First-principles data

low-density amorphous structure of InGaZnO4 at 4.75 grams per cubic centimetre, In atom (neighbours O at 2.10, 2.11, 2.28, 2.29 and 2.32 Å; H at 1.90 Å; nearest metal In at 3.00 Å; 1.9 Å from the defect) at an O vacancy holding one H (charge 0; as H on metal; the missing O was bonded to 2 In and 1 Zn; nearest metals In at 1.6 Å, Zn at 2.4 Å, In at 2.4 Å, Ga at 3.0 Å and In at 3.7 Å)
functional: HSE06 on r²SCAN geometries
remark: a learned potential made the glass; it may ionize in a larger cell; this form is never the stable one in HSE06
net s spin on the atom (in its PAW sphere): 0.027 electrons
net p spin on the atom (in its PAW sphere): 0.020 electrons
net d spin on the atom (in its PAW sphere): 0.007 electrons